First-principles data

Q: What does HSE give for KGaH4 [Pnma]?
A: The calculated direct band gap is 6.35 eV and the calculated band gap with SOC is 6.24 eV.

Task: estimate the r2SCAN+rVV10 result for HgIn2ZrBr6 [R3].
Answer: mean atomic volume 37.0 Å³/atom

Task: estimate the r2SCAN+rVV10 shifted to the HSE06 gap result for YZnCl5 [C2/c, #15].
Answer: E_onset (direct absorption, α = 1/μm) 5.72 eV, calculated E_onset − E_g 0.05 eV, E_onset (direct absorption, α = 10/μm) 6.21 eV, α_dir(589 nm) 0.00 per μm and maximum theoretical PV efficiency for a 0.5-micrometer-thick absorber (direct absorption only) 0.0 %

Q: What does r²SCAN give for Cu2Ag7 [C2/m]?
A: The bare Drude plasma energy is 8.50 eV, the lowest of the three principal unscreened plasma energies is 8.28 eV, the quasi-static Q_LSPR (−ε_1/ε_2) at 633 nm is 7.4, the total solar absorptance of an opaque surface is 12 %, the visible light transmission (VLT) through a 10 nm film is 57 % and the width of the hyperbolic region is 0.00 eV.

Task: estimate the r2SCAN+rVV10 result for BaNiPaSe4 [P21/m, #11].
Answer: band center ε_5f − E_F of occupied Pa states -1.60 eV, Se 4p electron count per atom (filled states) 4.6 and band center ε_4p − E_F of occupied Se states -3.52 eV

Task: estimate the r²SCAN result for CaCuN [P4/mmm, #123].
Answer: Re ε_r at 633 nm wavelength 5.6 and Im(ε) at 633 nm 4.8

Task: estimate the r²SCAN result for La4Pd3Au [Pmm2].
Answer: total DOS at the Fermi energy calculated with SOC 0.79 per eV per atom

Task: estimate the r2SCAN+U result for Cs2CuAuF8 [Immm, #71].
Answer: Cu NQCC (absolute value) 118 MHz and highest Cu NQR frequency 59.2 MHz

Task: estimate the r2SCAN+U result for CoTa3(PO4)6 [P1].
Answer: O 2p electron count per atom (filled states) 5.0 and occupied O 2p band center relative to the valence band maximum -3.00 eV

Q: What does r²SCAN give for Ti2Au6Zn [C2/m]?
A: The Re ε_r at 633 nm wavelength is 3.5 and the Im(ε) at 633 nm is 22.

Q: What does r²SCAN give for Hf3Zr3MnSn2 [P-62m, #189]?
A: The d_NN(Zr–Mn) is 2.64 angstrom and the d_NN(Hf–Sn) is 3.02 angstrom.

Q: What does r²SCAN give for Ti2Nb4Si3C3 [C2/c, #15]?
A: The average Bader volume per Ti atom is 8.9 Å³, the average Bader volume per Nb atom is 12.9 Å³, the average Bader volume per Si atom is 19.0 Å³ and the average Bader volume per C atom is 11.7 Å³.

Q: What does r²SCAN give for Mn2PdPt [I4/mmm, #139]?
A: The resistivity × MFP, worst axis is 49.9 ×10⁻¹⁶ Ω m².

Q: What does r²SCAN give for Ti4C2BiSb [P-6m2]?
A: The bulk modulus is 133 GPa.

Task: estimate the r²SCAN result for NbMnRuZn [F-43m].
Answer: Re ε_r at 633 nm wavelength 8.7 and Im(ε) at 633 nm 36

Task: estimate the r2SCAN shifted to the HSE06 gap result for BaGaIO6 [P312, #149].
Answer: E_onset (direct absorption, α = 1/μm) 5.14 eV, calculated E_onset − E_g 0.69 eV, E_onset (direct absorption, α = 10/μm) 5.50 eV, α_dir(589 nm) 0.00 per μm and maximum theoretical PV efficiency for a 0.5-micrometer-thick absorber (direct absorption only) 0.0 %